Simulation summary

With r2SCAN with spin–orbit coupling, we obtain for monoclinic C11H15NO4 in P21, monoclinic a valence spin splitting of 0.00 meV and a conduction spin splitting of 0.00 meV. With r2SCAN, we obtain for Sc3Zr2Bi3 in P63/mcm a field gradient Vzz (Sc) of -1.94 ×10²¹ V/m², a field gradient's asymmetry (Sc) of 0.22, a quadrupole coupling size (Sc) of 10.3 MHz, a highest NQR line (Sc) of 2.20 MHz, a field gradient Vzz (Zr) of -1.45 ×10²¹ V/m² and a field gradient's asymmetry (Zr) of 0.00.